First-principles data

compound & method & interfacial spacing d [Å] \\
\hline
Nb(110) on ZrO2(001) (tetragonal zirconia structure) & r2SCAN+rVV10 & 1.40 \\
HfO$_{2}$(001) (tetragonal zirconia type) covered by Cu(111) & r2SCAN+rVV10 & 2.06 \\
CoAl(110) on Sr-ended SrHfO3(010) (orthorhombic perovskite structure) & r2SCAN+rVV10 & 2.68 \\
Ni(001) on BeO(11−20) (wurtzite structure) & r2SCAN+rVV10 & 2.03 \\
Al-ended γ-LiAlO2-type LiAlO$_{2}$(101) covered by In(101) & r2SCAN+rVV10 & 1.96 \\
fluorite-type CdF$_{2}$(110) covered by Rh(111) & r2SCAN+rVV10 & 2.26 \\
Pt3Sn(111) on HfSiO4(100) (zircon structure) & r2SCAN+rVV10 & 2.03 \\
ilmenite-type ZnTiO$_{3}$(0001) covered by Pt$_{3}$Sn(111) & r2SCAN+rVV10 & 1.93 \\
Au(001) on WO3(−101) (monoclinic tungsten trioxide structure) & r2SCAN+rVV10 & 1.84 \\
antifluorite-type Na$_{2}$O(110) covered by Fe(110) & r2SCAN+rVV10 & 2.44 \\
CuPd(110) on YTaO4(010) (M′-fergusonite structure) & r2SCAN+rVV10 & 2.12 \\
Ti-ended tetragonal perovskite-type PbTiO$_{3}$(100) covered by Ru(0001) & r2SCAN+rVV10 & 2.08 \\
rock salt-type NaF(110) covered by Cu(111) & r2SCAN+rVV10 & 2.44 \\
bismite-type Bi$_{2}$O$_{3}$($\bar{1}$01) covered by Ru(0001) & r2SCAN+rVV10 & 1.96 \\
ZrO$_{2}$(101) (tetragonal zirconia type) covered by Rh(001) & r2SCAN+rVV10 & 1.62 \\
Pt(111) on TiO2(110) (rutile structure) & r2SCAN+rVV10 & 1.99 \\